Computed values

optB88-vdW predicts that Cd1 In2 O4 [I4_1/amd] has a computed max. energy gap near E_F of 1.027 eV and a computed energy of the lowest unoccupied state relative to the highest occupied state of 1.027 eV. AM05 gives neutral Cu in an interstitial position (Cu_i) in Al3 N1 P2 [C222] (24-atom simulation cell, with respect to the elemental phases) (remark: doubtful: it includes the strain energy of another functional's geometry) a ΔE_f of 0.71 eV. GGA-PBE predicts that Cl6 Pb1 Rb4 [R-3c] has a directionally averaged hole effective mass (harmonic mean) of 3.342 m_e. GGA-PBE gives a 2D sheet of Cr1 Si1 Te3 [R-3] (1-layer) an IP of 5.01 eV. optB88-vdW gives In [I4/mmm] a density of states within about 0.2 eV of the Fermi energy of 0.471 states/eV per atom and an average Fermi velocity of 13.77 10⁵ m/s. GGA-PBE gives a Cu-for-Mn substitution (Cu_Mn) in Mg3 Mn1 Te4 [P-4m2] (site fraction 1/4) a cell parameter a of 4.526 angstrom, a unit cell dimension c of 12.96 angstrom, a doped-site bond distance d_avg, averaged over the 4 nearest neighbours of 2.649 angstrom and a relative change in volume per atom of -1.139 %. PBE+D3(BJ) gives a 2D sheet of As2 Ge3 P4 Si3 [Cm] (1-layer) (remark: doubtful) a conduction band minimum below the vacuum level of 3.90 eV. GGA-PBEsol gives the (11-20) surface of BiSb [R3m] (13.3 Å film) an E_surf of 0.43 J/m2. GGA-PBE gives a Pb-for-Sn substitution (Pb_Sn) in ordered Si0.5Ge0.25Sn0.25 [P3m1] (site fraction 1/9) a substitutional energy of 0.77 eV. revPBE predicts that the (100) surface of ZrTiO4 [C2/m] (6.1 Å film) has an IP of 7.49 eV. GGA-PBE predicts that the (0 0 1) facet of Hf5 Te4 [I4/m] (5.7-Å-thick slab) has a WF of 3.74 eV. revTPSS predicts that the (1 1 0) facet of zinc-blende Si0.5Ge0.5 [F-43m] (H-terminated 4.0 Å slab) has a computed minimum direct energy gap of 2.202 eV. GGA-PBE gives Au2ZnCd [P2/m] (remark: doubtful: it includes the strain energy of another functional's geometry) a formation energy referenced to the R-3m phases of AuCd and AuZn of 24.46 meV per atom. r²SCAN gives a S-for-P substitution (S_P) (8-fold site) in P4 Sr3 [Cc] (site fraction 1/16) a cell parameter a of 5.801 angstrom, a b of 17.34 angstrom, a unit cell dimension c of 7.867 angstrom, a doped-site bond distance d_avg, averaged over the 2 nearest neighbours of 2.543 angstrom and a relative change in volume per atom of 0.571 %. PBE+D3(BJ) predicts that Bi4ZnCdS8 [I-4] (remark: doubtful: it includes the strain energy of another functional's geometry) has a heat of formation of -0.49 eV per atom. GGA-PBE predicts that the (1 1 0) facet of zinc-blende HgSe (8.9-Å-thick slab) has an average distance from each atom to its closest neighbor of 2.627 angstrom, an extent of the slab's atomic coordinates along the surface normal of 7.104 angstrom and a separation of the closest pair of atoms of 2.627 angstrom. HSE06@PBE predicts that the (11-20) facet of ordered Ga0.5Al0.5N [P3m1] (7.9-Å-thick slab) has a computed E_g of 3.42 eV. GGA-PBEsol predicts that the (001) surface of MnNbSi2 [P21] (14.3 Å film) has a WF of 3.60 eV. GGA-PBE gives a 2D sheet of S5 Se1 Sn3 [R3] (1-layer) (remark: doubtful) a conduction band minimum below the vacuum level of 5.24 eV. GGA-PBE predicts that a Cs-for-Ba substitution (Cs_Ba) in As2 Ba1 Cr2 [I4/mmm] (site fraction 1/5) has a cell parameter a of 3.941 angstrom, a unit cell dimension c of 14.11 angstrom, a doped-site bond distance d_avg, averaged over the 8 nearest neighbours of 3.469 angstrom and a relative change in volume per atom of 1.387 %. optB88-vdW predicts that the (110) surface of In2BrI [Amm2] (9.8 Å film) has a computed E_g of 1.84 eV. GGA-PBE predicts that a (110) film of ScInN2 (about 9 Å thick ({100} on the underlying cubic axes), with Al for the outermost Sc) has an IP of 4.25 eV. PBE+D3(BJ) predicts that a neutral Se self-interstitial (Se_i) in ordered WS0.25Se1.75 [P3m1] (36-atom simulation cell, with respect to the elemental phases) (remark: doubtful) has a ΔE_f of 2.48 eV. GGA-PBEsol predicts that the (0 0 1) facet of In1 O3 V1 [Pnma] (10.4-Å-thick slab) has an average distance from each atom to its closest neighbor of 1.958 angstrom, an extent of the slab's atomic coordinates along the surface normal of 10.18 angstrom and a separation of the closest pair of atoms of 1.784 angstrom. GGA-PBE gives the (1 1 0) facet of D03 Fe3Al (4.1-Å-thick slab) an average distance from each atom to its closest neighbor of 2.436 angstrom, an extent of the slab's atomic coordinates along the surface normal of 2.258 angstrom and a separation of the closest pair of atoms of 2.390 angstrom. HSE06@PBE predicts that a 2D sheet of O3 Pb2 Sn1 [P2_1/m] (1-layer) has a conduction band minimum below the vacuum level of 1.92 eV. MEAM (force field) predicts that the (001) surface of PdNi5 [P2/m] (18.3 Å film) has an E_surf of 1.64 J/m2. GGA-PBEsol gives the neutral Hf vacancy (V_Hf) in C49 HfSi2 [Cmcm] (supercell size: 30 atoms, chemical potential limit: Hf-rich) a ΔE_f of 3.16 eV. r2SCAN+SOC predicts that the neutral vanadium vacancy (Vac_V) in C4 Hf1 Nb2 V1 [R3m] (32-atom host supercell) has a density of states within about 0.4 eV of the Fermi energy of 0.317 states/eV per atom. GGA-PBEsol predicts that the (0 1 0) facet of Mg2 S1 Te3 Zn2 [Cm] (6.4-Å-thick slab) has an E_surf of 0.34 J/m2. RPBE gives the (001) surface of RuCoAl2 [P21] (4.7 Å film) a WF of 4.22 eV. revPBE predicts that the neutral Ag vacancy (V_Ag) in B2 ScAg (supercell size: 32 atoms, chemical potential limit: Sc-rich) (remark: doubtful: it includes the strain energy of another functional's geometry) has a ΔE_f of 0.89 eV.